[r2SCAN] D022 NbPd3 in I4/mmm, +2.4% shear strain between [001] and [110] (remark: doubtful: the differences between the cells may be largely numerical noise or rounding): intraband plasma frequency ωp (isotropic average) = 4.472 eV, mean ρ0 × λ over crystal directions = 13.74 10⁻¹⁶ Ω m²